At the finite-field PBEsol level, those unreacted O-H bonds that were held in place (5 per cell) around the step O-HfCl(OH)2* + H2O → O-Hf(OH)3* + HCl (earlier: HfCl4 binds at O-H and loses Cl as HCl, then H2O replaces the grafted group's Cl with OH, releasing HCl (twice)) on α-cristobalite SiO₂(101) surface with 4.9 single silanol groups per nm² (1.6 nm² surface cell) (remark: not checked against measurements; each bond is taken as a local mode) shows a total IR intensity of their stretching modes before the reaction step (electric field normal to the surface) of 321 km/mol.
At the finite-field PBEsol level, those unreacted N-H bonds that were held in place (8 per cell) around the step O-H* + Hf(NMe2)4 → O-Hf(NMe2)3* + HNMe2 on β-Si₃N₄(0001) with 6.0 OH/nm² and 6.0 NH/nm² (1.5 nm² surface cell) (remark: not checked against measurements; each bond is taken as a local mode) shows a total IR intensity of their stretching modes before the reaction step (electric field normal to the surface) of 105 km/mol.
According to finite-field PBEsol, those unreacted Ge-H bonds that were held in place (3 per cell) around the step Ge-H* + Hf(NEtMe)4 → Ge-Hf(NEtMe)3* + HNEtMe on H-terminated Ge(100)-(2×1) (one H per dimer atom) (1.3 nm² surface cell) (remark: not checked against measurements; the product may have lower forms; each bond is taken as a local mode) has a total stretching-mode intensity IIR after the reaction step (surface-normal field) of 53 km/mol.